Simulation summary

r2SCAN meta-GGA gives magnesium zinc oxide (Mg2ZnO3) (#164) a density of 4.77 g/cm³, an energy above competing phases of 33 meV/atom and a cohesive energy of 4.73 eV/atom.